Calculated properties

tetragonal VTaC2 (vanadium tantalum carbide) [P4/mmm] by DFT (PBE) → lowest q = 0 optical phonon frequency ν_opt (minus sign if imaginary) 197.4 cm^-1
monoclinic CuCoV2O7 (copper cobalt vanadium oxide) [C2] by PBE+U → largest local magnetic moment (spin contribution) 2.690 μB
trigonal HfTiS4 (hafnium titanium sulfide) [P-3m1] by PBE+D3(BJ) → unit-cell edge length a 3.493 Å, unit cell dimension c 11.27 Å, mass density 4.943 g/cm3, mean nearest-neighbor separation 2.477 Å
rhombohedral InGaAl2Se6 (indium gallium aluminum selenide) [R3], +1% axial strain in the [11-20] direction by DFT (PBEsol) → E_strained − E_unstrained 0.540 meV/atom, axial stress under uniaxial loading (tensile positive) 0.866 GPa
trigonal Cd3 Mg3 Se1 Te5 [P3m1], (10-10) in-plane biaxial strain of +1.2% by DFT (r2SCAN) → hole effective mass (harmonic mean over directions) 0.369 m₀, E_strained − E_unstrained 1.684 meV/atom, mean biaxial stress (tension positive) 0.726 GPa
trigonal InGa3Te4 (indium gallium telluride) [P3m1] by PET-OMAD-S+D3(BJ) (machine-learned potential) → lowest q = 0 optical phonon frequency ν_opt (minus sign if imaginary) 24.54 cm^-1
cubic SrMgTi2O6 (strontium magnesium titanium oxide) [Fm-3m] by RPBE → me* 0.61 m₀
cubic intermetallic Li2AgIn [F-43m] by DFT (PBE) → density of states N(E) averaged over approximately EF ± 0.2 eV 0.330 states/eV per atom, ⟨vF⟩ 10.17 10⁵ m/s
tetragonal Ge2 Se3 Sn2 Te1 [P4/mmm], under an applied pressure of 1 GPa by DFT (PBEsol) → volume 25 Å³ per atom
trigonal C2 Nb1 Si1 [P3m1], (0001) in-plane biaxial strain of -1% by DFT (PBE) → volume 12 Å³ per atom
hexagonal intermetallic CaCu5 [P6/mmm], (0001) in-plane biaxial strain of +0.5% by DFT (PBEsol) → volume 15 Å³ per atom
monoclinic Ga1 In3 Se3 Te1 [Pm], -2.25% biaxial strain parallel to (001), zero out-of-plane strain by r2SCAN+D3(BJ) → calculated direct gap Eg,dir 0.977 eV